DFT results

At the PBEsol ΔSCF on r²SCAN+rVV10 geometries level, a surface Co atom (bonded to 9 Co, and to F of the adsorbate; 0.1 Å above the adsorbate-free surface's top heavy atom; one of 6 alike) beside intact adsorbed WF6 on clean Co(0001) surface (θ = 1.19 nm⁻²) (remark: its lab check passed, but had no case like this; partly dissociated, with a bond stretched by over 18%; about the mean of a spin-split line) shows a core-level Co 2p3/2 binding-energy shift (relative to the substrate's own line) of -0.16 eV.